PtSSe (R-3m), +3.6% shear strain between [1-100] and [0001] by sX-LDA (remark: doubtful: the gap is so narrow that the bands may be crossed or inverted) => theoretical band gap 0.1 eV
HgCd5S2Te4 (P3m1) by DFT-HSE06 => theoretical band gap 0.8 eV